Calculations on an O atom (neighbours In at 2.06 Å (which has 5 O), In at 2.08 Å (5 O), In at 2.11 Å (5 O); 2.65 Å from the defect) at interstitial H (charge 0; as H on metal; nearest metals In at 2.1 Å, In at 2.7 Å, In at 2.8 Å, Zn at 3.0 Å and In at 3.4 Å) in amorphous InGaZnO₄ with a low mass density of 5.53 g cm⁻³ with HSE06 on r2SCAN geometries (remark: a learned potential made the glass; this form is never the stable one in HSE06) yield an isotropic ¹⁷O hyperfine constant a_iso of -2.9 MHz, a smallest-magnitude ¹⁷O A-tensor principal component of 1.4 MHz, an intermediate-magnitude ¹⁷O A-tensor principal component of 1.4 MHz and a largest-magnitude principal component of the oxygen-17 hyperfine interaction of -11.5 MHz.